Simulation summary

DFT (LDA) gives a neutral germanium antisite on the silicon site (next to 2 C) in tetragonal CGe2Si3 (#119) (30-site supercell, all Δμ = 0 relative to the elemental phases) an energy of formation of 0.3 eV.
DFT (PBE) gives Au2CdHfSn2 (R3m) an a-axis length of 4.597 Å and a lattice parameter c of 23.23 Å.
DFT (LDA) gives a silver-on-cadmium substitution in tetragonal Al5Cd2 (#139) (substitution level 1/10) (remark: doubtful: it includes the strain energy of another functional's geometry) a substitution energy E_sub of -0.3 eV.
EAM (force field) gives monoclinic Co3Ni3Pt2 (#12) a polycrystalline transverse sound velocity of 2.182 km/s and an elastic-constant Debye temperature TD of 322.1 K.
MACE-MPA-0+D3(BJ) (machine-learned potential) predicts that Si2CO2 (I-4m2) (remark: doubtful: it relaxed to a cell whose proportions differ from the given one's by over 8%) has a V/N of 12 Å³/atom.
PBE+D3(BJ) predicts that a mercury-on-boron substitution (site 2 of 2) in tetragonal AlB3N4 (#115) (x_Hg = 16.7%) (remark: doubtful: the moment doesn't fit the electron count, so bands are partly filled on this k-mesh) has a net magnetic moment of the simulation cell (spin only) of 0.566 Bohr magnetons and a largest local spin magnetic moment μ_spin of 0.128 Bohr magnetons.
DFT (r2SCAN) predicts that a neutral boron monovacancy in rhombohedral Al2B6Ru (#166) (periodic cell with 36 atoms) has a N(E) within ~0.4 eV of EF of 0.221 states/eV per atom.
DFT (PBEsol) predicts that tetragonal GeSiW (#107) has an a-axis length of 3.254 Å and a lattice parameter c of 8.003 Å.
MACE-MPA-0 (machine-learned potential) predicts that the (11-20) surface of MoP (P-6m2) (6.5 Å film) has a surface energy per unit area of 2.3 J/m^2.
DFT (PBEsol) gives rhombohedral Ga4InP5 (#160) an a-axis length of 3.905 Å, a lattice parameter c of 48.01 Å, a ρ_calc of 4.309 g/cm³, an average nearest-neighbor distance ⟨dNN⟩ of 2.368 Å and a minimum atomic pair distance r_min of 2.343 Å.
DFT (PBEsol) gives orthorhombic CdMg5Se7Zn (#44) (remark: doubtful: the gap is so narrow that the bands may be inverted) a hole conductivity effective mass (directional harmonic mean) of 0.491 mₑ.
DFT (PBEsol) predicts that a (100) film of LaNi2Si2 (about 8 Å thick (on the ordered crystal's own axes), with Y for the outermost La) has a work function Φ of 4.3 eV.
DFT (PBE) predicts that an arsenic-on-selenium substitution (site 6 of 6) in monoclinic Hg2PbSe6Zn3 (#8) (x_As = 8.33%) has an a-axis length of 15.16 Å, a b of 4.154 Å, a lattice parameter c of 11.40 Å, a mean distance between the dopant and its 4 nearest neighbours of 2.481 Å and a relative change in mean atomic volume of -0.240 %.
PET-OMat-S (machine-learned potential) gives trigonal CdSb2Sn (#156) a stiffness matrix element C44 of 11.35 GPa.
PET-OMAD-S+D3(BJ) (machine-learned potential) gives a nanosheet of Al3BP4 (remark: doubtful: the cell and its end members may not have kept one structure) a mixing energy relative to isostructural BP and AlP sheets of 128.1 meV atom⁻¹.
DFT (PBEsol) gives γ′-AlNi3 a ρ_calc of 7.745 g/cm³, an average nearest-neighbor distance ⟨dNN⟩ of 2.488 Å, an a-axis length of 3.518 Å, an average distance between Al and its 12 nearest neighbours of 2.488 Å and an average distance between Ni and its 12 nearest neighbours of 2.488 Å. When AlNi3 (Pm-3m) is measured, the density is 7.5 g/cm³ and a = 3.57 Å (L1_2 (γ'), 298 K, stoichiometric).
DFT (r2SCAN) predicts that a (0 1 0) slab of monoclinic Al3InP2Sb2 (#8) (film thickness 8.4 Å) has an EA of 4.0 eV.
DFT (r2SCAN) predicts that a sheet of Mo2Se3Te has an average nearest-neighbor distance ⟨dNN⟩ of 2.561 Å, a thickness excluding van der Waals radii of 3.824 Å, an a-axis length of 3.378 Å, a b of 11.67 Å and an average distance between Se and its 3 nearest neighbours of 2.536 Å.
DFT (PBEsol) gives a gallium-on-magnesium substitution (next to 1 Se and 3 Te) in orthorhombic CdMg3SeTe3 (#25) (substitution level 1/12) an a-axis length of 4.482 Å, a b of 9.009 Å, a lattice parameter c of 6.318 Å, a mean distance between the dopant and its 4 nearest neighbours of 2.722 Å and a relative change in mean atomic volume of 0.253 %.
DFT (PBEsol) predicts that a slab model of the (110) surface of AgAl2Cu (approx. thickness 8 Å, Ni instead of the outermost Ag) (remark: doubtful) has a N(E) within ~0.2 eV of EF of 0.374 states/eV per atom.
DFT (PBEsol) predicts that the (11-20) surface of In2GaSb3 (P3m1) (4.5 Å film) has an EA of 3.8 eV.
LAK gives a neutral phosphorus monovacancy (site 6 of 7) in monoclinic Al6GaP7 (#8) (42-site supercell, all Δμ = 0 relative to the elemental phases) (remark: doubtful: it includes the strain energy of another functional's geometry) an energy of formation of 4.7 eV.
PET-OMat-S (machine-learned potential) predicts that rhombohedral AgCrSeTe (#160) has a V/N of 24 Å³/atom.
DFT (PBE) predicts that monoclinic Cd5SSe5Zn (#8) has a formation energy per atom of -0.6 eV per atom.